Calculated properties

* CeCr2CSi2 (space group P4/mmm), neutral Si-on-C antisite, 24-atom cell: rMS-RPBEl density of states within about 0.4 eV of the Fermi level 0.976 states/eV per atom
* Sr2OsH6 (space group Fm-3m): HSE06 computed widest gap near the Fermi level 3.676 eV, computed gap between filled and empty levels 3.676 eV
* LiBaInCl6 (space group P312), Se substituting for Cl, 16.7% Se: PBEsol net spin moment of the cell 1 μB, largest spin moment on one atom 0.535 μB
* tetragonal ordered Ta0.5Nb0.5C (space group P4/nmm), (100) surface, 9.4 Å thick layer: PBEsol surface energy 3.46 J/m2
* trigonal ordered NaTaSe0.5S1.5 (space group P3m1), (11-20) surface, 5.1 Å thick layer: r2SCAN work function 3.57 eV
* Sc6ZnSnN8 (space group P-42m): HSE06 computed widest gap near the Fermi level 2.708 eV, computed gap between filled and empty levels 2.708 eV
* trigonal Sn4CuAu2Co (space group P3m1), (11-20) surface, 10.3 Å thick layer: r²SCAN+rVV10 (remark: doubtful: it includes the strain energy of another functional's geometry) surface energy 1.17 J/m2
* cubic CoInSb (space group F-43m), neutral vacant In site (VIn), pure-element reservoirs, 24-atom supercell: rev-vdW-DF2 (remark: doubtful: it includes the strain energy of another functional's geometry) defect formation energy 1.26 eV
* monoclinic SnIn6P4As2Sb (space group C2), pair in the far arrangement: optB86b-vdW (remark: doubtful: it includes the strain energy of another functional's geometry) interaction energy of the pair (negative for attraction) 0.048 eV
* tetragonal Co2MoTi3 (space group P4/mmm), (101) surface, 11.4 Å thick layer: r2SCAN surface energy 2.69 J/m2
* cubic Hf4BN3 (space group Pm-3m), neutral vacant B site (VB), 32 atoms per supercell: HSE12s density of states within about 0.4 eV of the Fermi level 0.245 states/eV per atom
* ZrTiMo2C4 (space group C2/m): r2SCAN density of states within about 0.2 eV of the Fermi level 0.316 states/eV per atom
* MgSc2O (space group R3m), (11-20) surface, 8.0 Å film: PBEsol work function 3.25 eV
* hexagonal ZnMgSr (space group P-6m2), (11-20) surface, 7.2 Å thick layer: HSE06 work function 2.98 eV
* tetragonal CoIrSr2Si2 (space group P-4m2), neutral Ar interstitial (Ar_i), pure-element reservoirs, 24-atom supercell: HSE06 (remark: doubtful: it includes the strain energy of another functional's geometry) defect formation energy 1.93 eV
* rhombohedral La2Se3 (space group R-3c), (0001) surface, 6.5 Å thick layer: r2SCAN ionization energy 4.52 eV
* tetragonal GaZn2Sc3 (space group P4/mmm), (110) surface, 7.0 Å thick layer: PBEsol work function 3.99 eV
* tetragonal Pt4CoFe3 (space group P4/mmm), (110) surface, 9.5 Å thick layer: WC density of states within about 0.2 eV of the Fermi level 1.007 states/eV per atom, spin polarisation near the Fermi level -57.40 %, largest spin moment on one atom 3.235 μB
* monoclinic GaIn2TeSe2 (space group Cm), freestanding sheet, layer count 2: PET-OMat-S+D3(BJ) (machine-learned potential) cleavage energy 0.31 J/m2
* tetragonal Co2Ti2Y (space group I4/mmm), Ni replacing Co (NiCo), 1 out of 10: r2SCAN lattice constant a 4.150 Å, lattice constant c 9.739 Å, mean distance from the doped site to its 5 nearest neighbours 2.446 Å, change in volume per atom 0.219 %
* SrMg11Ni (space group P-1), neutral Ni interstitial, 26-atom cell, from the pure elements: r2SCAN defect formation energy 0.17 eV
* monoclinic Sn2VS4Se2 (space group C2/m): rev-vdW-DF2 energy of formation -0.53 eV/atom
* tetragonal BiYBa (space group I4/mmm), (100) surface, 7.3 Å thick layer: r2SCAN mean distance to the nearest neighbour 3.412 Å, distance between the film's outermost nuclei 5.369 Å, shortest distance between two atoms 3.222 Å
* monoclinic SnMo2Se6 (space group Cm), neutral native Mo interstitial (Mo_i), 27 atoms per supercell: vdW-DF-cx (remark: doubtful: the average over energy may be far from the value at the Fermi level itself, and can even change the other way) density of states within about 0.4 eV of the Fermi level 0.231 states/eV per atom